DFT results

| formula | functional | remark | electronic dielectric constant εel | relative permittivity εr (static) |
|---|---|---|---|---|
| glassy HfO2–BaO (61 mol% HfO2, 39 mol% BaO) | r2SCAN+rVV10 | a learned potential made the glass | 3.75 | 16.9 |
| glassy SiO2–ZnO–B2O3 (55.5 mol% SiO2, 39.8 mol% ZnO, 4.7 mol% B2O3) | r2SCAN+rVV10 | a learned potential made the glass | 2.56 | 6.18 |
| glassy MgO–ZrO2 (50 mol% MgO, 50 mol% ZrO2) | r2SCAN+rVV10 | a learned potential made the glass | 3.94 | 18.8 |
| glassy Ge6Sb40Te54 (at.%) | r2SCAN+rVV10 | a learned potential made the glass | 20.9 | 44.1 |